Calculations on Al_Ti substitutional defect in amorphous TiSi (site average) with DFT (r2SCAN) (remark: not checked against measurements; a learned potential made the glass; only 2 sites gave a value; sites were chosen for an easy hop of the host's atom) yield a ΔQ relative to Ti self-diffusion (ΔEm − Eb, vacancy mechanism, Eb > 0 for attraction) of -0.44 eV. Calculations on Zr_Ti substitutional defect in amorphous Ti42Si8N50 (site average) with DFT (r2SCAN) (remark: not checked against measurements; a learned potential made the glass; other atoms move most in some hops; sites were chosen for an easy hop of the host's atom) yield a ΔQ relative to Ti self-diffusion (ΔEm − Eb, vacancy mechanism, Eb > 0 for attraction) of -0.25 eV.